Computed values

- NbW2MoSe8 (P-6m2), -1.5% equibiaxial strain in (0001): GFN1-xTB (tight binding) volume 18.3 Å³/atom
- CdGeO2 (P4mm), at 1 gigapascals: r²SCAN+rVV10 volume 13.5 Å³/atom